Simulation summary

A (411) slab of PtGa4 (Im-3m, No. 229) was studied in r2SCAN, where its surface energy equals 0.08 J/m2. Li6MoO6 (R-3, No. 148) was studied in r2SCAN, where its V/N equals 9.3 Å^3/atom.